DFT-PBE run on C15 ScIr2 in Fd-3m, Ti substituting for Sc, 1 in 8 finished: N(E) within ~0.4 eV of EF = 0.819 states/eV per atom
DFT-PBEsol run on Pt₂CeSi₂ in P4/nmm, no. 129 (remark: doubtful) finished: N(E) within ~0.2 eV of EF = 0.984 states/eV per atom
DFT-PBEsol run on ScLi in P4/nmm, no. 129, (1 0 0) surface, 9.6 Å film finished: vacuum work function = 3.15 eV
DFT-PBEsol run on HfZr3 in P63/mmc, (0001) surface, 10.2 Å film finished: γ_surf = 1.81 J/m²